At the rev-vdW-DF2 level, the band of the O-C stretch of CH bonded to two C and O (mixed with the Si-O stretch of OH bonded to Si; the lower in wavenumber of 2 such; one mode per cell) at the reacting site after the step O-SiMe3* + [AlMe2(OiPr)]2 → O-Al2Me3(OiPr)2* + SiMe4 (earlier: SiMe3(NMe2) binds at O-H and loses NMe2 as HNMe2) on α-cristobalite SiO₂(101) surface with 4.9 single silanol groups per nm² (1.6 nm² cell) (remark: the product may have lower forms) shows an average length of the bonds undergoing the stretching vibration of 1.458 Å.